MgO (Fm-3m), Cr interstitial (Cr_i); HSE06 (remark: a lower state may be missing; the guest may have taken a host atom's site; this method missed its lab check); highest stable charge state 3 e